bare (100) face of TiN, reaction W(CO)6 → W(CO)5* + CO* at a full inhibitor layer of butanethiol (bound by BuSH → C4H9S* + ½ H2; 5.6 per nm²), less one molecule per cell,, 1.78 nm² cell, gas at 10 Pa by transition-state theory on optB88-vdW//r²SCAN+rVV10 (remark: not checked against measurements; a structure isn't fully relaxed; an unconfirmed saddle; the reference layer relaxed to a lower form; with estimated vibrations) → Arrhenius activation energy at 250 °C, relative to the adsorbed state 2.84 eV, log k (base 10, k in s⁻¹) for the surface reaction from the adsorbed state at 250 °C -16.6, log10 of the forward rate per site in s⁻¹ at 250 °C, ignoring the reverse reaction -24.0
amorphous SiO2 film surface with an areal OH density of 4.1/nm², reaction O-H* + Ru(PhEt)(Et-chd) → O-Ru(PhEt)(Et-chd·H)* (Ru(PhEt)(Et-chd) = (1-ethyl-1,4-cyclohexadiene)(ethylbenzene)ruthenium) at a full inhibitor layer of trimethoxy(propyl)silane (bound by Si(nPr)(OMe)3 + H* → SiC5H13O2* + CH4O; 2.8 per nm²), less one molecule per cell,, 1.45 nm² cell, gas at 10 Pa by transition-state theory on r²SCAN+rVV10 (remark: not checked against measurements; from a constrained structure, not a true saddle; one patch of a glass that a learned potential made; the slab has a lower form; with estimated vibrations) → Arrhenius activation energy at 250 °C, relative to the adsorbed state 2.34 eV, log10 of the first-order pre-exponential factor for reaction of the adsorbed species in s⁻¹ at 250 °C 13.0, log k (base 10, k in s⁻¹) for the surface reaction from the adsorbed state at 250 °C -9.6, log kb (base 10, backward reaction, s⁻¹) at 250 °C 1.7, log10 of the forward rate per site in s⁻¹ at 250 °C, ignoring the reverse reaction -15.7
bare Mo(110), reaction Mo(C6H6)2 → C12H11Mo* + H* (by C-H scission) at a full inhibitor layer of butanethiol (bound by BuSH → C4H9S* + ½ H2; 5.9 per nm²), 1.54 nm² cell, gas at 10 Pa by transition-state theory on r²SCAN+rVV10 (remark: not checked against measurements; from a constrained structure, not a true saddle; the inhibitors move aside, over an unknown barrier; with estimated vibrations) → Arrhenius activation energy at 250 °C, relative to the adsorbed state 6.43 eV, log10 of the first-order pre-exponential factor for reaction of the adsorbed species in s⁻¹ at 250 °C 11.8, log k (base 10, k in s⁻¹) for the surface reaction from the adsorbed state at 250 °C -50.2
amorphous HfO2 film surface with an areal OH density of 6.7/nm², reaction C3H9OSi* + H2O → C3H10OSi + OH* at a full inhibitor layer of (dimethylamino)trimethylsilane (bound by SiMe3(NMe2) + H* → SiC3H9* + C2H7N; 2.5 per nm²), 1.19 nm² cell, gas at 10 Pa by transition-state theory on rev-vdW-DF2//r²SCAN+rVV10 (remark: r2SCAN+rVV10 missed its lab check on layers' densities and losses; one patch of a glass that a learned potential made) → Arrhenius activation energy at 250 °C, relative to the adsorbed state 0.88 eV, log k (base 10, k in s⁻¹) for the surface reaction from the adsorbed state at 250 °C 4.0, log kb (base 10, backward reaction, s⁻¹) at 250 °C 9.0, Arrhenius activation energy for desorption of the gaseous product at 250 °C 0.52 eV, log10 of the rate coefficient for desorption of the gaseous product in s⁻¹ at 250 °C 12.2, log10 γ (γ = reaction probability per collision) at 250 °C -5.4